First-principles data

crystal; symmetry; method; net spin moment [μB per atom]
Mn2NiPd intermetallic; #123; PBEsol; 0.00